Calculations on Rb2HgTe2 (Ibam) with r2SCAN+rVV10 yield a total magnetic moment per atom of 0.0 μ_B/atom. With r²SCAN, we obtain for LiBeN (P2_13) a total magnetic moment per atom of 0.0 μ_B/atom. Calculations on CsAlMo2O8 (P-3m1) with HSE06 yield a total magnetic moment per atom of 0.0 μ_B/atom. Calculations on BaSmIr (Pbcm) with PBEsol (remark: 4f moments left out) yield a total magnetic moment per atom of 0.0 μ_B/atom. With r²SCAN, we obtain for MgAgSb (P-1) a total magnetic moment per atom of 0.0 μ_B/atom. Calculations on Cs2CaScBr6 (R3m) with r2SCAN+rVV10 yield a total magnetic moment per atom of 0.0 μ_B/atom. With r²SCAN, we obtain for Ca4HgO5 (C2) a total magnetic moment per atom of 0.0 μ_B/atom. With r2SCAN+rVV10, we obtain for CrCl2 (Immm) a total magnetic moment per atom of 0.0 μ_B/atom. With r²SCAN, we obtain for Mg2CoH5 (C2/m) a total magnetic moment per atom of 0.0 μ_B/atom. With r²SCAN, we obtain for Fe11Si5 (Pm-3m) (remark: the magnetic order is undecided) a total magnetic moment per atom of 1.0 μ_B/atom. With HSEsol, we obtain for Ba3BiO3Br3 (R3m) a total magnetic moment per atom of 0.0 μ_B/atom. Calculations on CsAgCuF6 (C2/c) with r²SCAN yield a total magnetic moment per atom of 0.0 μ_B/atom.